Computed values

Compound & Symmetry & Case & Method & Result \\
\hline
PbGe5O12 & P-31m & - & r²SCAN+rVV10 & atomic volume 10 Å³/atom \\
Ba2TeS & R-3m & (10-14) surface & r²SCAN+rVV10 & specific surface energy 0.4 J/m^2 \\